1. CsAgPSe3 [No. 14], calculated at 300 K: r²SCAN+rVV10 wavenumber below which vibrational modes carry 50% of the heat current 18 1/cm, wavenumber below which vibrational modes carry 90% of the heat current 82 1/cm
2. BaNiNpO6 [No. 5], calculated at 300 K: r²SCAN+U wavenumber below which vibrational modes carry 50% of the heat current 48 1/cm, wavenumber below which vibrational modes carry 90% of the heat current 140 1/cm
3. Ruddlesden-Popper strontium orthotitanate, calculated at 300 K: r²SCAN wavenumber below which vibrational modes carry 50% of the heat current 99 1/cm, wavenumber below which vibrational modes carry 90% of the heat current 356 1/cm
4. Ca2La3Sb3O14 [No. 166], calculated at 600 K: r²SCAN wavenumber below which vibrational modes carry 50% of the heat current 74 1/cm, wavenumber below which vibrational modes carry 90% of the heat current 313 1/cm
5. In2MoSbO8 [Cmmm], at 600 K: r²SCAN+U wavenumber below which vibrational modes carry 50% of the heat current 89 1/cm, wavenumber below which vibrational modes carry 90% of the heat current 233 1/cm
6. Na4NiTeO6 [P-1], at 300 K: r²SCAN+U wavenumber below which vibrational modes carry 50% of the heat current 78 1/cm, wavenumber below which vibrational modes carry 90% of the heat current 224 1/cm
7. CdBeTe2 [Pna21], at 300 K: r²SCAN+rVV10 wavenumber below which vibrational modes carry 50% of the heat current 27 1/cm, wavenumber below which vibrational modes carry 90% of the heat current 84 1/cm
8. In4AsP3 [P-43m], at 600 K: r²SCAN+rVV10 wavenumber below which vibrational modes carry 50% of the heat current 40 1/cm, wavenumber below which vibrational modes carry 90% of the heat current 82 1/cm
9. ThTa2O7 [No. 12], calculated at 300 K: r²SCAN wavenumber below which vibrational modes carry 50% of the heat current 71 1/cm, wavenumber below which vibrational modes carry 90% of the heat current 388 1/cm
10. Nd3Si2O8Cl [C2/c], at 600 K: r²SCAN wavenumber below which vibrational modes carry 50% of the heat current 64 1/cm, wavenumber below which vibrational modes carry 90% of the heat current 556 1/cm
11. MAB phase manganese aluminum boride, calculated at 600 K: r²SCAN wavenumber below which vibrational modes carry 50% of the heat current 147 1/cm, wavenumber below which vibrational modes carry 90% of the heat current 238 1/cm
12. Fe5SiB2 [No. 140], calculated at 600 K: r²SCAN wavenumber below which vibrational modes carry 50% of the heat current 106 1/cm, wavenumber below which vibrational modes carry 90% of the heat current 222 1/cm
13. Gd2WO6 [No. 13], calculated at 300 K: r²SCAN wavenumber below which vibrational modes carry 50% of the heat current 48 1/cm, wavenumber below which vibrational modes carry 90% of the heat current 131 1/cm
14. praseodymium oxysulfide (Pr2O2S) [No. 164], calculated at 300 K: r²SCAN wavenumber below which vibrational modes carry 50% of the heat current 65 1/cm, wavenumber below which vibrational modes carry 90% of the heat current 139 1/cm
15. Ni2MnSnO6 [No. 146], calculated at 600 K: r²SCAN+U wavenumber below which vibrational modes carry 50% of the heat current 76 1/cm, wavenumber below which vibrational modes carry 90% of the heat current 173 1/cm
16. ScAlSe3 [No. 62], calculated at 600 K: r²SCAN+rVV10 wavenumber below which vibrational modes carry 50% of the heat current 40 1/cm, wavenumber below which vibrational modes carry 90% of the heat current 100 1/cm
17. Ba2Ca2BiPO [No. 107], calculated at 300 K: r²SCAN+rVV10 wavenumber below which vibrational modes carry 50% of the heat current 37 1/cm, wavenumber below which vibrational modes carry 90% of the heat current 180 1/cm
18. SrCaCrF7 [No. 62], calculated at 300 K: r²SCAN+U wavenumber below which vibrational modes carry 50% of the heat current 57 1/cm, wavenumber below which vibrational modes carry 90% of the heat current 273 1/cm
19. Ti4GeSi3 [No. 11], calculated at 600 K: r²SCAN wavenumber below which vibrational modes carry 50% of the heat current 93 1/cm, wavenumber below which vibrational modes carry 90% of the heat current 202 1/cm
20. Cs2Au2SnS4 [No. 70], calculated at 300 K: r²SCAN+rVV10 wavenumber below which vibrational modes carry 50% of the heat current 25 1/cm, wavenumber below which vibrational modes carry 90% of the heat current 80 1/cm
21. ScNbPd2Sn2 [Pmn21], at 600 K: r²SCAN wavenumber below which vibrational modes carry 50% of the heat current 52 1/cm, wavenumber below which vibrational modes carry 90% of the heat current 101 1/cm
22. NaNdO2 [No. 141], calculated at 300 K: r²SCAN wavenumber below which vibrational modes carry 50% of the heat current 55 1/cm, wavenumber below which vibrational modes carry 90% of the heat current 219 1/cm
23. CuCo3(PO4)4 [No. 6], calculated at 300 K: r²SCAN+U wavenumber below which vibrational modes carry 50% of the heat current 69 1/cm, wavenumber below which vibrational modes carry 90% of the heat current 183 1/cm
24. MgZnZrO4 [Imma], at 300 K: r²SCAN wavenumber below which vibrational modes carry 50% of the heat current 67 1/cm, wavenumber below which vibrational modes carry 90% of the heat current 199 1/cm
25. BaAl2SnS6 [No. 15], calculated at 600 K: r²SCAN+rVV10 wavenumber below which vibrational modes carry 50% of the heat current 36 1/cm, wavenumber below which vibrational modes carry 90% of the heat current 150 1/cm
26. VCr2Ga [No. 40], calculated at 600 K: r²SCAN wavenumber below which vibrational modes carry 50% of the heat current 121 1/cm, wavenumber below which vibrational modes carry 90% of the heat current 203 1/cm
27. Mn3SiO4F2 [No. 62], calculated at 300 K: r²SCAN+U wavenumber below which vibrational modes carry 50% of the heat current 65 1/cm, wavenumber below which vibrational modes carry 90% of the heat current 156 1/cm
28. Ga4SnSb2Se [No. 121], calculated at 300 K: r²SCAN+rVV10 wavenumber below which vibrational modes carry 50% of the heat current 35 1/cm, wavenumber below which vibrational modes carry 90% of the heat current 81 1/cm
29. sodium nickel carbonophosphate (Na3Ni(CO3)(PO4)) [No. 11], calculated at 300 K: r²SCAN+U wavenumber below which vibrational modes carry 50% of the heat current 65 1/cm, wavenumber below which vibrational modes carry 90% of the heat current 197 1/cm
30. Ba2PtHfO6 [No. 225], calculated at 300 K: r²SCAN wavenumber below which vibrational modes carry 50% of the heat current 77 1/cm, wavenumber below which vibrational modes carry 90% of the heat current 214 1/cm
31. americium(II) iodide (AmI2) [No. 14], calculated at 300 K: r²SCAN+rVV10 wavenumber below which vibrational modes carry 50% of the heat current 20 1/cm, wavenumber below which vibrational modes carry 90% of the heat current 62 1/cm
32. Hf2Te [No. 12], calculated at 600 K: r²SCAN wavenumber below which vibrational modes carry 50% of the heat current 36 1/cm, wavenumber below which vibrational modes carry 90% of the heat current 100 1/cm